Crystal, Symmetry, Case, Method, Remark, Result
a-AlOF, -, "reaction Al* + 3 F* + CH3OH(g) → Al vacancy + AlF2(OCH3)(g) + HF(g) at a top Al atom (originally bonded to 4 F and 2 O), restructured surface, 1.39 nm² supercell", RPBE//r2SCAN+rVV10, r2SCAN+rVV10 missed its lab check on which materials etch; one site of one small amorphous model, overall reaction energy per atom removed 3.56 eV
clean (110) surface of RuAl, -, "Mo atom (bonded to 6 C, and to 2 Al of the surface) of intact adsorbed Mo(CO)6, surface concentration Γ = 1.00 nm⁻²", r2SCAN+rVV10, "at best metastable, as a reacted form is lower", shortest bond length Mo-C 2.01 Å; longest bond length Mo-C 2.39 Å; shortest bond length Mo-Al (to the surface) 2.83 Å; longest bond length Mo-Al (to the surface) 2.85 Å; height above the adsorbate-free surface's top heavy atom 2.3 Å
gaseous TiCl(OMe), -, name: chloro(methoxo)titanium, binary-encounter-Bethe (BEB) theory on Hartree-Fock orbitals with an ωB97M-V threshold, not checked against measurements; Hartree-Fock's electronic state may differ from DFT's, total electron-impact ionization cross section at 8 eV 0.0526 Å²; total electron-impact ionization cross section at 10 eV 0.239 Å²; total electron-impact ionization cross section at 12 eV 0.440 Å²; total electron-impact ionization cross section at 15 eV 1.83 Å²; total electron-impact ionization cross section at 20 eV 4.23 Å²; total electron-impact ionization cross section at 30 eV 7.58 Å²
InGaZnO4 quenched into the amorphous state at 3 K ps⁻¹, -, "In atom (bonded to 5 O; 3.97 Å from the defect) at an O vacancy (charge 0; the missing O was bonded to 1 In, 1 Ga and 2 Zn; nearest metals Zn at 1.4 Å, Zn at 1.7 Å, In at 2.3 Å, Ga at 2.7 Å and Ga at 3.1 Å)", HSE06 on r2SCAN geometries, "such values missed their lab check, which had only other elements; a learned potential made the glass; includes a lasting rearrangement of the glass", quadrupole coupling C_Q of ¹¹⁵In -108 MHz
a-In-Ga-Zn-O (In:Ga:Zn = 1:1:4) containing an H_i defect, -, "simulation cell of 156 atoms, sample ID 5", HISS + transition-state theory with r2SCAN prefactors, "a learned potential made the glass; the activation energy is too high, to judge by measurements", "log10 of the defect's diffusivity in cm²/s (charge +1, at 100 °C) -20.9; log10 of the defect's diffusivity in cm²/s (charge +1, at 200 °C) -16.5; log10 of the defect's diffusivity in cm²/s (charge +1, at 300 °C) -13.6; log10 of the defect's diffusivity in cm²/s (charge +1, at 400 °C) -11.6"
a-SiO2 with OH:Si = 1:6 (Si36O75H6 cell), -, "one HCl molecule, transition state at a single cell's bottleneck: centre to nearest atom of the empty glass 2 Å, ring composition 7 Si and 7 O, shortest guest–glass separation H···O 1.82 Å", r2SCAN+rVV10, the glass is a bond-switching model; a lower path may be missing, Bader charge of the molecule 0.00 e; bond length in the molecule 1.303 Å; largest displacement of an atom of the glass 1.19 Å; strain energy of the glass 1.04 eV; strain energy that stays once the gas is removed 0.03 eV
GaN, -, "V_{N} center, charge 0, spin 1/2, about Cs symmetry, nucleus: Ga with 4 N at 1.94 to 1.96 Å, 6.05 Å from the atom with the most spin, mean of 2 alike", r2SCAN on HSE06 geometries, the isotropic part lacks core polarization; in a test radical the isotropic part was over 25% off the all-electron value, isotropic ⁶⁹Ga hyperfine coupling a 31.3 MHz; axial ⁶⁹Ga hyperfine coupling b (A∥ = a + 2b) 2.30 MHz
5-layer stack of MoS2 in AbA CaC BcB CbC BaB stacking, -, "sites labeled bottom to top, uppercase for anions and lowercase for cations", rev-vdW-DF2, not checked against measurements, mean electrostatic potential at layer 2's atoms minus layer 1's (from the bottom) 71.3 mV; mean electrostatic potential at layer 3's atoms minus layer 2's (from the bottom) 61.7 mV; mean electrostatic potential at layer 4's atoms minus layer 3's (from the bottom) -0.1 mV; mean electrostatic potential at layer 5's atoms minus layer 4's (from the bottom) -69.8 mV
HfZrO4, No. 7, "N_{O}–V_{O} center, polar orthorhombic phase, Hf and Zr in alternate (001) planes, charge 0, spin 1/2, on the O site with 1 Hf and 2 Zr at a mean 2.11 Å and the O site with 2 Hf and 2 Zr at a mean 2.19 Å, about C1 symmetry, nucleus: Hf with 6 O at 2.06 to 2.27 Å and 1 N at 2.15 Å, 6.1 Å from the atom with the most spin", PBEsol on HSE06 geometries, the isotropic part lacks core polarization, isotropic ¹⁷⁷Hf hyperfine coupling a 27.5 MHz; axial ¹⁷⁷Hf hyperfine coupling b (A∥ = a + 2b) 0.93 MHz
gas-phase reaction WCl5(NHMe2) → WCl5 + HNMe2, -, -, ωB97M(2)//PBE0-D3(BJ), this method missed its lab check; spin-orbit coupling is treated only roughly, bond dissociation enthalpy at 298 K 135.3 kJ/mol
O2CH⁻ formation via Ga atom loss upon electron attachment to gas-phase Ga(O2CH), -, -, PBE0-D3(BJ)//ωB97X-D3(BJ), not checked against measurements, thermochemical threshold energy at 0 K 1.28 eV
the reaction MoHCp(CO)3(g) + 5 NH3(g) → Mo(s) + 5 HCN(g) + 3 CO(g) + 8 H2(g), -, -, r2SCAN+rVV10//rev-vdW-DF2, "this method missed its lab check, putting depositions too far uphill", electronic reaction energy 14.24 eV; reaction free energy with each gas at 1 bar (200 °C) 5.80 eV; reaction free energy with each gas at 1 bar (300 °C) 4.44 eV; reaction free energy with each gas at 1 bar (400 °C) 3.06 eV
Al3Sc, No. 221, "freestanding [100]-oriented nanowire, 2.16 nm in diameter,, longitudinal transport at 300 K, one 88-atom Al66Sc22 unit per period", r²SCAN, not checked against measurements; the k-mesh may miscount a channel, ballistic conductance (Fermi level shifted by -0.2 eV) 20.0 G₀; ballistic conductance (Fermi level shifted by -0.1 eV) 17.4 G₀; ballistic conductance (Fermi level shifted by +0.1 eV) 18.7 G₀; ballistic conductance (Fermi level shifted by +0.2 eV) 18.5 G₀
gas-phase dissociative electron attachment e⁻ + GaH2Me → GaH2⁻ + CH3, -, -, ωB97M-V//ωB97X-D3(BJ), not checked against measurements, thermochemical threshold energy at 0 K 2.04 eV
BaMo3Se3, No. 176, after r2SCAN structural relaxation, LAK, -, ballistic conductance per area (across the (0001) plane) 0.333 ×10¹⁵ S/m²; ballistic conductance per area (across the (10-10) plane) 0.0227 ×10¹⁵ S/m²; ballistic conductance per area (across the (11-20) plane) 0.0222 ×10¹⁵ S/m²; ballistic conductance per area (across the (10-11) plane) 0.291 ×10¹⁵ S/m²
gaseous TiH2F⁺, -, "triplet, rearranged, cation of: fluorodihydridotitanium", ωB97X-D3(BJ), -, harmonic wavenumber (mode 1 of 6 in ascending order) 171 cm-1; harmonic wavenumber (mode 2 of 6 in ascending order) 337 cm-1; harmonic wavenumber (mode 3 of 6 in ascending order) 620 cm-1; harmonic wavenumber (mode 4 of 6 in ascending order) 770 cm-1; harmonic wavenumber (mode 5 of 6 in ascending order) 977 cm-1; harmonic wavenumber (mode 6 of 6 in ascending order) 4059 cm-1
"hydroxylated m-HfO2(-111) (2.3 terminal OH nm⁻², 2.3 bridging OH nm⁻²)", -, "reaction O-H* + O-Hf(NEt2)3* → (O)2Hf(NEt2)2* + HNEt2 (later ligand exchange; following O-H* + Hf(NEt2)4 → O-Hf(NEt2)3* + HNEt2; the grafted Hf is bonded to two O of the surface), surface supercell of 1.31 nm²", RPBE//r2SCAN+rVV10, r2SCAN+rVV10 missed its lab check on barriers; a higher saddle may lie on the way, "activation barrier 0.45 eV; reverse barrier (from the adsorbed products) 0.62 eV; overall barrier (largest rise from any state to a later one, desorption included) 0.45 eV"
"h-BN-like ZnO with 33.3% Mg substitution on the cation sublattice, layers constrained to be planar", -, "on a wurtzite-phase (0001) template at +1% epitaxial strain, single quasirandom Zn32Mg16O48 supercell", GGA-PBEsol, not checked against measurements, lattice constant a 3.277 Å; lattice constant c 4.658 Å
"breakup of surface-bound CH3CH(CH3)O into surface-bound CH3C(CH3)O and H fragments on (021)-oriented, Si-terminated C49 TiSi2 (crystal axes chosen so that a < c < b)", -, -, harmonic transition-state theory on rev-vdW-DF2, this method missed its lab check on barriers; the surface itself rearranges, "log10 of the backward rate constant in s⁻¹ (300 °C, per site at unit coverages) 4.5"
adsorbed CHCHCH on Co(0001), -, -, rev-vdW-DF2, this method missed its lab check, formation energy (against CH4(g) and H2(g)) 2.88 eV
Si, -, "Al_{Si}–O_{i} center, ground-state structure at each charge state q", HSE, -, "lowest principal value of the elastic dipole (positive if it expands the crystal) (charge -1, Fermi level at the valence band top) 5.8 eV; middle principal value of the elastic dipole (positive if it expands the crystal) (charge -1, Fermi level at the valence band top) 6.1 eV; highest principal value of the elastic dipole (positive if it expands the crystal) (charge -1, Fermi level at the valence band top) 18.1 eV"
Ca5Pd6Ge6, No. 229, after r2SCAN structural relaxation, LAK, -, ballistic conductance per area (across the (001) plane) 0.352 ×10¹⁵ S/m²; ballistic conductance per area (across the (110) plane) 0.360 ×10¹⁵ S/m²; ballistic conductance per area (across the (111) plane) 0.329 ×10¹⁵ S/m²
monoclinic ZrO2, P21/c, "Fe on Zr's site, charge +2, spin 3, about C1 symmetry", PBEsol on HSE06 geometries, not a gapped ground state in this method, net spin on all the Fe atoms 3.20 electrons; net spin on all the O atoms 2.81 electrons; net spin on all the Zr atoms -0.01 electrons
a-Al2O3 surface covered with fluorine at 7.2 atoms/nm², -, "reaction F* + aniline → NHPh* + HF, supercell area of 1.11 nm²", r2SCAN+rVV10, not checked against measurements; one patch of a glass that a learned potential made; the slab has a lower form, reaction energy (from the separated reactants to the adsorbed products) 0.25 eV; reaction energy (from the separated reactants to the separated products) 0.68 eV; desorption energy of the gaseous product 0.43 eV
gaseous VO(OMe)2⁻, -, "triplet, anion of: dimethoxooxovanadium", ωB97X-D3(BJ), -, Hirshfeld charge on the V atom 0.32 e; Hirshfeld charge on the lone O on the central V -0.53 e; Hirshfeld charge on each methoxo ligand -0.40 e; Hirshfeld spin population on the V atom 1.95; Hirshfeld spin population on the lone O on the central V -0.07; Hirshfeld spin population on each methoxo ligand 0.06
ZnSe, -, Ti_{Zn} center, DD-RSH-CAM, this method missed its lab check on levels, zero phonon line (hole capture at charge 0) 1.57 eV; relaxation energy (hole capture at charge 0) 0.32 eV; mean phonon energy (hole capture at charge 0) 26 meV; lower bound on the Huang Rhys factor (hole capture at charge 0) 12.1; classical barrier to nonradiative capture (hole capture at charge 0) 1.25 eV; emission peak if radiative (hole capture at charge 0) 1.26 eV
Rh(cyclo[CCHCHCHCH]) adsorbed on Al/Rh-terminated RhAl(110), -, -, RPBE//rev-vdW-DF2, the same calculation in rev-vdW-DF2 missed its lab check, "formation energy (against Rh(s), CH4(g) and H2(g)) 7.50 eV"
amorphous 1:3:2 indium-gallium-zinc oxide, -, "Zn atom (neighbours O at 1.84, 1.86 and 2.16 Å; nearest metal Ga at 2.82 Å; 2.75 Å from the defect) at an O vacancy (charge +2; the missing O was bonded to 2 In and 2 Zn; nearest metals In at 2.0 Å, In at 2.2 Å, Zn at 2.7 Å, Zn at 3.2 Å and Zn at 3.7 Å)", r2SCAN ΔSCF, "not checked against measurements; a learned potential made the glass; without the cell's charged background, about 0.2 eV higher per unit of positive charge", core-level Zn 2p binding-energy shift (relative to its element's mean in the defect-free film) 1.22 eV
oxidation by aqueous H2O2 of the Si–Si bond in silicon modeled as a Si(SiH3)2(OH)–SiH3 cluster, -, "no further explicit waters, etchant at 1 mol/L, one-step oxidation", DLPNO-CCSD(T)/CBS//B3LYP-D4 plus ωB97M-V/SMD solvation, this method missed its lab check, Gibbs energy of the reactant complex relative to the separated reactants (25 °C) 21.4 kJ/mol; Gibbs energy of the product complex relative to the separated reactants (25 °C) -518.4 kJ/mol
Ag3Sb, No. 59, "r2SCAN cell and atomic positions, with b > c > a", LAK + Boltzmann transport with a constant mean free path, not checked against measurements, "transverse orbital magnetoresistance Δρ/ρ (averaged over three axes, with field times mean free path at 100 T nm) 4.8 %; transverse orbital magnetoresistance Δρ/ρ (averaged over three axes, with field times mean free path at 1000 T nm) 130 %; longitudinal orbital magnetoresistance Δρ/ρ (averaged over three axes, with field times mean free path at 100 T nm) 1.9 %; longitudinal orbital magnetoresistance Δρ/ρ (averaged over three axes, with field times mean free path at 1000 T nm) 28 %"
NbSi2(10-12)-Si surface carrying an atomic F adlayer, -, A = 1.53 nm², rev-vdW-DF2, the surface itself rearranges, work function (7.8 per nm²) 5.63 eV; mean Bader charge per adsorbate (7.8 per nm²) -0.85 e; work function (9.8 per nm²) 5.68 eV; mean Bader charge per adsorbate (9.8 per nm²) -0.85 e; work function (11.7 per nm²) 5.76 eV; mean Bader charge per adsorbate (11.7 per nm²) -0.84 e
HfO2/SiO2 on Si(001) (model 2), -, O atom (bonded to 2 Si at 1.62 to 1.67 Å with an angle of 144°; 3.0 Å from the defect's centre; 1.0 Å into the amorphous SiO2 from the Si/SiO2 interface at the channel's upper face) at a Si dangling bond (backed by three Si) (charge 0; spin moment 1 μB; 0.8 Å into the Si from the Si/SiO2 interface at the channel's upper face) in a stack, HSE06 ΔSCF, atoms' shifts narrowly missed their lab check; one small model of the interface; the mean of any spin-split line, core-level O 1s binding-energy shift (relative to the same atom without the defect) -0.03 eV